Simulation summary

Crystal  Case  Functional  Remark  O 1s binding energy shift in the initial-state approximation, relative to the O mean in the pristine film [eV]  Change in the atom's initial-state O 1s binding energy on introducing the defect [eV]
amorphous GaZnO_x (Ga/Zn = 2/1)  O atom (bonded to 2 Ga and 2 Zn; 3.68 Å from the defect) at interstitial H (charge -1; as a hydroxyl; nearest metals Ga at 2.3 Å, Zn at 2.4 Å, Ga at 2.5 Å, Ga at 2.5 Å and Zn at 2.7 Å)  r2SCAN  not checked against measurements; a learned potential made the glass; metals trap two of the electrons; includes a lasting rearrangement of the glass; without the cell's charged background, about 0.2 eV higher per unit of positive charge; with the core hole its sign may differ  0.84  -0.17
amorphous phase of In-Ga-Zn-O with 2:1:3 cation stoichiometry  O atom (bonded to 1 In and 3 Zn; to 1 In and 2 Zn without the defect; 2.99 Å from the defect) at an O vacancy holding two H (charge +2; as one H on metal and a hydroxyl; the missing O was bonded to 1 Ga and 3 Zn; nearest metals Zn at 1.9 Å, Zn at 2.0 Å, Zn at 2.3 Å, Ga at 3.1 Å and Zn at 3.4 Å)  r2SCAN  not checked against measurements; a learned potential made the glass; without the cell's charged background, about 0.2 eV higher per unit of positive charge; with the core hole its sign may differ  0.09  0.28
amorphous phase of In-Ga-Zn-O with 10:1:1 cation stoichiometry  O atom (bonded to 3 In; 3.60 Å from the defect) at an O vacancy holding one H (charge +1; as H on metal; the missing O was bonded to 1 In, 1 Ga and 1 Zn; nearest metals Ga at 1.8 Å, Zn at 2.0 Å, In at 2.2 Å, In at 3.3 Å and In at 3.7 Å)  r2SCAN  not checked against measurements; a learned potential made the glass; the structure isn't a minimum in HSE06; without the cell's charged background, about 0.2 eV higher per unit of positive charge; with the core hole its sign may differ  -0.34  0.11
amorphous phase of In-Ga-Zn-O with 3:2:1 cation stoichiometry  O atom (bonded to 1 In, 1 Ga and 1 Zn; 3.26 Å from the defect) at an O vacancy holding one H (charge +1; as H on metal; the missing O was bonded to 1 In, 1 Ga and 1 Zn; nearest metals Ga at 1.8 Å, Zn at 1.9 Å, In at 2.3 Å, Ga at 3.2 Å and Ga at 3.5 Å)  r2SCAN  not checked against measurements; a learned potential made the glass; without the cell's charged background, about 0.2 eV higher per unit of positive charge; with the core hole its sign may differ  0.43  0.04